Within PBEsol, the (010) surface of InAlB2Sb4 (Cm) (10.1 Å film) is found to have an average nearest-neighbour interatomic distance of 2.378 Å, a slab thickness between the outermost nuclei of 9.428 Å and a min. internuclear distance of 2.238 Å.

The (10-10) facet of trigonal CuAl2 (P-3m1) (d_slab = 12.3 Å) was studied in PBEsol, where its average nearest-neighbour interatomic distance equals 2.484 Å, its slab thickness between the outermost nuclei equals 11.05 Å and its min. internuclear distance equals 2.448 Å.

Within r2SCAN, the (100) facet of orthorhombic SnPdAg2 (Pmmn) (d_slab = 4.7 Å) is found to have an average nearest-neighbour interatomic distance of 2.713 Å, a slab thickness between the outermost nuclei of 2.619 Å and a min. internuclear distance of 2.642 Å.

Within PBEsol, the (001) facet of rock-salt ScS (Fm-3m) (d_slab = 10.3 Å) is found to have an average nearest-neighbour interatomic distance of 2.522 Å, a slab thickness between the outermost nuclei of 8.056 Å and a min. internuclear distance of 2.459 Å.

Within PBEsol, a (0001) slab of VSi2 (approx. thickness 11 Å, Nb instead of the outermost V) (remark: doubtful) is found to have an average nearest-neighbour interatomic distance of 2.499 Å, a height difference Δz between the highest and lowest atoms of 8.600 Å and a nearest-neighbour distance from a substitution site to the rest of the slab of 2.551 Å.

The (010) surface of AgAu2 (Immm) (4.1 Å film) was studied in PBEsol, where its average nearest-neighbour interatomic distance equals 2.815 Å, its slab thickness between the outermost nuclei equals 2.109 Å and its min. internuclear distance equals 2.803 Å.

The (11-20) facet of rhombohedral InScY2N4 (R-3m) (d_slab = 6.7 Å) was studied in LDA, where its average nearest-neighbour interatomic distance equals 2.135 Å, its slab thickness between the outermost nuclei equals 5.017 Å and its min. internuclear distance equals 2.035 Å.

The (11-20) facet of trigonal MgCd2S3 (P3m1) (d_slab = 4.1 Å) was studied in PBEsol, where its average nearest-neighbour interatomic distance equals 2.409 Å, its slab thickness between the outermost nuclei equals 2.471 Å and its min. internuclear distance equals 2.366 Å.

Within PBEsol, the (110) facet of orthorhombic Co2MoNb3 (Fmm2) (d_slab = 6.4 Å) is found to have an average nearest-neighbour interatomic distance of 2.469 Å, a slab thickness between the outermost nuclei of 5.122 Å and a min. internuclear distance of 2.409 Å.

A two-dimensional crystal of α-SnSe (Pnma) (number of layers: 1) was studied in rev-vdW-DF2, where its average nearest-neighbour interatomic distance equals 2.722 Å, its height difference Δz between the highest and lowest atoms equals 2.804 Å, its a equals 4.269 Å and its b equals 4.345 Å.

A (001) film of YS (about 11 Å thick, with La for the outermost Y) was studied in PBEsol, where its average nearest-neighbour interatomic distance equals 2.739 Å, its height difference Δz between the highest and lowest atoms equals 8.705 Å and its nearest-neighbour distance from a substitution site to the rest of the slab equals 2.739 Å.

Within PBE, the (11-20) facet of rhombohedral Al2PAs (R3m) (d_slab = 4.0 Å) is found to have an average nearest-neighbour interatomic distance of 2.342 Å, a slab thickness between the outermost nuclei of 2.578 Å and a min. internuclear distance of 2.306 Å.